## Ba₂Ga₄Te₃Se₅ (Pm)
vdW-DF-cx results
BaGa₂Te₄–BaGa₂Se₄ mixing energy (Cccm endmembers as reference): 11.02 meV/atom